Calculated properties

compound	symmetry	case	method	E_vac − E_CBM [eV]
F6MgPd	#148	(0001)-oriented surface, outermost layer half a plane of Mg, subsurface 3 F, from the bulk band edges	DFT-HSE06	7.69
CsLaP4O12	P21	(10-2) surface, ending in half a plane of O over O, from the bulk band edges	DFT-r2SCAN	2.53